Computed values

InAlO3 in No. 167, in the LaAlO3 lattice by MACE-MPA-0 (machine-learned potential) (remark: without LO-TO splitting) → highest optical phonon frequency at Γ 570 1/cm
InAl2P3 in No. 156, +1% uniaxial deformation along [1-100] by GGA-PBE (remark: without LO-TO splitting) → highest optical phonon frequency at Γ 427 1/cm